crystal & space group & system & functional & remark & result \\
\hline
TaNbP₂ & P4/mmm, #123 & - & GGA-PBEsol & doubtful & average electron speed at the Fermi level 6.251 10⁵ m/s \\
AuLi & P63/mmc & - & RPBE & doubtful & average electron speed at the Fermi level 8.090 10⁵ m/s \\
α′-Ag₃In & Pm3̄m, #221 & -1.5% biaxial strain parallel to (001), zero out-of-plane strain & GGA-PBEsol & - & average electron speed at the Fermi level 12.30 10⁵ m/s; direction-averaged Drude plasma frequency 8.548 eV; free-carrier plasma energy in the ab plane 8.580 eV; bare c-axis plasma frequency ωp,c 8.482 eV; ⟨ρλ⟩ (orientational average) 8.921 10⁻¹⁶ Ω m²; in-plane ρ0 × λ (⊥ c) 8.803 10⁻¹⁶ Ω m² \\
IrSn₂ & Fm3̄m, #225 & - & WC & doubtful & average electron speed at the Fermi level 7.546 10⁵ m/s \\
alpha-Ta₂C & - & -3.6% biaxial strain parallel to (0001), zero out-of-plane strain & RPBE & doubtful & average electron speed at the Fermi level 4.096 10⁵ m/s \\
niccolite (NiAs) & - & - & DFT-LDA & doubtful & average electron speed at the Fermi level 5.363 10⁵ m/s \\
CsCl-type CoAl & - & +2% uniaxial deformation along [001], cell otherwise fixed & GGA-PBEsol & doubtful & average electron speed at the Fermi level 2.869 10⁵ m/s \\
Ag₂InGa & P4/mmm, #123 & - & r2SCAN+rVV10+SOC & doubtful & average electron speed at the Fermi level 11.70 10⁵ m/s \\
L12 ScGa₃ & Pm3̄m, #221 & - & LDA (VWN) & doubtful & average electron speed at the Fermi level 6.248 10⁵ m/s \\
D022 TaGa₃ & - & +2.4% biaxial strain parallel to (001), zero out-of-plane strain & PBEsol+SOC & doubtful & average electron speed at the Fermi level 3.450 10⁵ m/s \\
Ni3Si & Pm-3m & at 6 GPa & AM05 & - & average electron speed at the Fermi level 1.689 10⁵ m/s \\
cubic ReO3 & Pm-3m & at 10 GPa & GGA-PBE & - & average electron speed at the Fermi level 9.017 10⁵ m/s \\
Ag₂Cd & R3̄m, #166 & keeping the Ag₂In lattice & revPBE & doubtful & average electron speed at the Fermi level 11.74 10⁵ m/s \\
TiTaGe₂ & P4/mmm, #123 & - & GGA-PBEsol & doubtful & average electron speed at the Fermi level 4.101 10⁵ m/s \\
B2 PdCu & - & (110) biaxial strain, ε = -1.5% & r²SCAN & - & average electron speed at the Fermi level 4.375 10⁵ m/s; direction-averaged Drude plasma frequency 6.024 eV; ⟨ρλ⟩ (orientational average) 9.503 10⁻¹⁶ Ω m²; elastic strain energy 5.783 meV atom⁻¹; ⟨σ∥⟩ (tension positive) -4.863 GPa \\
TaAgCo2 & P4/mmm & on the lattice of TaRuCo2 & GGA-PBEsol & - & average electron speed at the Fermi level 2.805 10⁵ m/s; largest local magnetic moment (spin contribution) 0.000 μ_B \\
L12 TiPd₃ & - & - & GGA-PBE & - & average electron speed at the Fermi level 2.399 10⁵ m/s \\
Ru₃Ag & P4/mmm, #123 & - & GGA-PBEsol & doubtful & average electron speed at the Fermi level 3.718 10⁵ m/s \\
YGa₂ & P6/mmm, #191 & (112̄0) biaxial strain, ε = -2.25% & optB86b-vdW & - & average electron speed at the Fermi level 6.156 10⁵ m/s \\
WNb & Pm-3m & - & AM05 & doubtful & average electron speed at the Fermi level 8.210 10⁵ m/s \\
D022 VAl₃ & - & - & r²SCAN & - & average electron speed at the Fermi level 2.249 10⁵ m/s \\
hcp Zn & P6₃/mmc, #194 & (0001) biaxial strain, ε = +2.4% & GGA-PBE & doubtful & average electron speed at the Fermi level 12.61 10⁵ m/s \\
LaPb3 & Pm-3m & - & r2SCAN+D3(BJ) & doubtful & average electron speed at the Fermi level 5.528 10⁵ m/s \\
BaGe & Cmcm, #63 & - & r²SCAN & doubtful & average electron speed at the Fermi level 3.166 10⁵ m/s \\
TiP & P63/mmc & - & GGA-PBEsol & doubtful & average electron speed at the Fermi level 3.353 10⁵ m/s \\
SrSi & Cmcm, #63 & keeping the CaSi lattice & GGA-PBEsol & doubtful & average electron speed at the Fermi level 3.403 10⁵ m/s \\
HfAu₂Zn & Fm3̄m, #225 & - & GGA-PBEsol & doubtful & average electron speed at the Fermi level 7.277 10⁵ m/s \\
ZrS & P4/nmm, #129 & [100]–[001] shear strain: +4.5% & GGA-PBEsol & doubtful & average electron speed at the Fermi level 5.088 10⁵ m/s \\
L12 YIn₃ & - & pressurized to 6 GPa & GGA-PBE & doubtful & average electron speed at the Fermi level 6.976 10⁵ m/s \\
TaMo & Pm3̄m, #221 & - & PBEsol+SOC & doubtful & average electron speed at the Fermi level 8.182 10⁵ m/s \\
B2 HfRu & Pm3̄m, #221 & - & r²SCAN & doubtful & average electron speed at the Fermi level 6.930 10⁵ m/s \\
CaBa₃ & Pm3̄m, #221 & - & GGA-PBEsol & doubtful & average electron speed at the Fermi level 2.054 10⁵ m/s \\